OH-terminated amorphous SiO₂ (4.1 OH nm⁻²), band of the bend of CH bonded to two C and Ru (mixed with the C-C stretch of CH bonded to two C and Ru; the 3rd highest in wavenumber of 4 such; 2 modes per cell) at the reacting site before the step O-H* + O-Ru(C5H5)* → (O)2Ru* + CpH (earlier: RuCp2 binds at O-H and loses Cp as CpH), cell area 1.5 nm² by DFT (PBEsol) (remark: such values missed their lab check in r2SCAN+rVV10; one small patch, and a learned potential made the glass) -> harmonic vibrational frequency (intensity-weighted average) 983 1/cm
amorphous indium gallium zinc oxide with an atomic ratio of In:Ga:Zn = 4:1:1, Zn atom (bonded to 4 O at 1.93 to 1.99 Å), pristine, quenched model 7 by LAK on r²SCAN geometries (remark: such values missed their lab check; a learned potential made the glass; the sign means little, as η is near 1) -> QCC C_Q for Zn-67 -15.4 MHz
ruthenium (P6₃/mmc, hexagonal), interstitial N paired with Mo substituting for Ru, supercell with 96 lattice sites by DFT (r2SCAN) (remark: not checked against measurements) -> E_bind for the most energetically favourable geometry found (positive if bound) 0.423 eV
monoclinic ZrO2 (P21/c), Cl on O's site next to Ga on Zr's site, charge -1, spin 1/2, on the O site with 3 Zr at a mean 2.09 Å, about C1 symmetry, nucleus: Zr with 7 O at 2.07 to 2.27 Å, 3.18 Å from the atom with the most spin by DD-PBE0 on HSE06 geometries (remark: not checked against measurements; this charge is never the stable one) -> quadrupole interaction constant eQV_zz/h for zirconium-91 -11.8 MHz
hydroxylated monoclinic HfO2(001), with 7.6 bridging OH per nm², Zr atom (in C11H24N3Zr; bonded to 3 N and 2 C, and to 2 O of the surface) of reacted ZrCp(NMe2)3 (turned into C11H24N3Zr (with H from the slab, on Hf and O)), coverage 0.95 per nm² by r²SCAN ΔSCF on r²SCAN+rVV10 geometries (remark: its lab check passed, but had no case like this; its calibration, in a metal, may not carry over; other products may be lower; less sure for a transition metal in a compound) -> Zr 3d5/2 core-level binding energy (CLBE, from the surface's pre-adsorption vacuum level, aligned to one measured peak) 186.01 eV
reaction Rh(C2H4)2(acac)* + O* → Rh(CH3C(O)CHC(CH2)O)(C2H4)2* + OH* on Rh(100), acac: acetylacetonate by rev-vdW-DF2 -> transition-state C–H bond length for the bond being broken 1.36 angstrom, length of the forming H-O bond in the transition state 1.33 angstrom, ν_imag of the transition state (magnitude, slab frozen) 1519 1/cm, q_ads(TS), net Bader charge -1.06 e, ZPE correction to the forward barrier -0.13 eV
amorphous Ga2O3, O atom (neighbours Ga at 1.76 Å (which has 4 O), Ga at 1.83 Å (5 O)), defect-free, quenched sample 5, 1 eV broadening, energy scale calibrated to ZnO's measured peak by LAK with a full core hole on r²SCAN geometries (remark: such values missed their lab check; a learned potential made the glass) -> position of the 5th of 5 absorption peaks at the O K edge 545.6 eV
Si (Fd-3m), ordered alloy with N on 1 of 16 Si sites, neutral Si15N cell of symmetry R3m, in shear on (111) along [11-2], other stresses relaxed by DFT (r2SCAN) (remark: the structure may change to another form before the highest stress; the cell distorts with no load, and only one orientation of that was followed) -> length of the most stretched Si–Si bond at 37.6% shear strain 2.519 angstrom
clean (110) surface of molybdenum, band of the antisymmetric deformation of CH3 bonded to Mo and Si (the higher in wavenumber of 2 such; 2 modes per cell) at the reacting site after the step SiHMe3 → SiMe3* + H*, cell area 1.1 nm² by rev-vdW-DF2 (remark: such values missed their lab check in r2SCAN+rVV10; the product may have lower forms) -> harmonic vibrational frequency (intensity-weighted average) 1412 1/cm
wurtzite AlN (P63mc), Sb on N's site, net spin 1 μB at charge +5 and 0 μB at charge +4, in a metastable form at charge +4 by DD-r²SCAN (remark: one charge is never the lowest (negative U); the spin is unsure; an unsure charge correction; such values missed their lab check) -> vertical emission energy for recombination of a conduction band electron with the defect in charge state +5 4.10 eV, Franck-Condon photoionization energy for hole release from charge +5 2.55 eV
regular N atom near the interface of nitrided SiO2 on the polar faces of 4H-SiC, 1.0 Å into the 4H-SiC from interface 2, the C face, (000-1), of 4H-SiC against nitrided SiO2, total charge +1, reaction: H in a bond of the channel → H on the interface's N by HISS (remark: one path at one site in one model; the reactants have a lower arrangement; not checked against measurements) -> Ea (forward) 0.51 eV, ΔE = E_final − E_initial -0.45 eV
Cu on the Al sublattice at the Σ7 (321)[1̄11] symmetric tilt GB of CsCl-ordered RuAl, Al substitutional site, 2.3 Å off the boundary plane, 1 solute/1.00 nm² by DFT (r2SCAN) (remark: not checked against measurements) -> solute segregation energy, referenced to a substitutional site in bulk RuAl (negative values favour segregation) -0.25 eV